Calculated properties

According to r²SCAN, LiIr3 in Imm2 (remark: not checked against measurements) has an electron-phonon coupling strength λ of 0.457, an electron–phonon transport coupling parameter λ_tr for current along a of 0.507, a transport e-ph coupling strength in the b direction, λ_tr,b of 0.473, a transport electron-phonon coupling constant λ_tr along c of 0.494 and an ω_ln (log-averaged phonon frequency) of 15.8 meV.
At the RPBE level, CaAg2 in Imma (remark: not checked against measurements) shows an electron-phonon coupling strength λ of 0.200, an electron–phonon transport coupling parameter λ_tr for current along a of 0.169, a transport e-ph coupling strength in the b direction, λ_tr,b of 0.201, a transport electron-phonon coupling constant λ_tr along c of 0.177 and an ω_ln (log-averaged phonon frequency) of 8.32 meV.